## reaction iPr-amd* → CH3CH(CH3)NCCH3* + CH3CH(CH3)N* on Al-terminated NiAl(100), iPr-amd: N,N'-diisopropylacetamidinate
RPBE//rev-vdW-DF2 results
remark: not checked against measurements
reaction energy relative to isolated adsorbed species, without coadsorbate interactions: -0.54 eV

## LiF (100) surface, ligand transfer F* + AlH(CH3)2 → H* + AlF(CH3)2, which hands H to a top Li atom (originally bonded to 5 F), surface unit cell of 1.18 nm²
HSE06-D3(BJ)//r²SCAN+rVV10 results
remark: not checked against measurements; the ligand ends on another atom
ΔEr from isolated reactants to desorbed products: 0.66 eV

## MgF2 (110) surface, ligand transfer F* + In(CH3)3 → CH3* + InF(CH3)2, which hands CH3 to a top Mg atom (originally bonded to 5 F), surface unit cell of 1.58 nm²
RPBE//r²SCAN+rVV10 results
remark: not checked against measurements; the ligand ends on another atom
ΔEr from isolated reactants to desorbed products: 1.68 eV

## the reaction CH3CHCHC* → CH2CHCHC* + H* on Ir(100)
optB88-vdW//rev-vdW-DF2 results
remark: not checked against measurements
reaction energy relative to isolated adsorbed species, without coadsorbate interactions: -0.15 eV